| compound | space group | system | method | remark | result |
|---|---|---|---|---|---|
| β-Si3N4 | P63/m | oxygen at an interstitial site (O_i), charge +1, spin 1/2, about C1 symmetry, nucleus: N with 3 Si at 1.70 to 1.75 Å, 3.29 Å from the atom with the most spin | r2SCAN on HSE06 geometries | in a test radical the isotropic part was over 25% off the all-electron value | isotropic ¹⁴N hfcc 5.18 MHz; dipolar hyperfine coupling T of ¹⁴N (A∥ = A_iso + 2T) 1.33 MHz |
| GaN | - | iron incorporated on the gallium sublattice neighboring hydrogen at an interstitial site (Fe_Ga–H_i), charge +1, spin 5/2, about C3v symmetry, nucleus: N with 1 H at 1.01 Å and 3 Ga at 1.95 Å, 3.06 Å from the atom with the most spin | PBEsol on HSE06 geometries | - | isotropic ¹⁴N hfcc 0.68 MHz; dipolar hyperfine coupling T of ¹⁴N (A∥ = A_iso + 2T) 0.48 MHz; ¹⁴N quadrupole coupling constant e²qQ/h 1.31 MHz; ∫(ρ↑ − ρ↓) dV over the atom's Voronoi cell 0.027 electrons |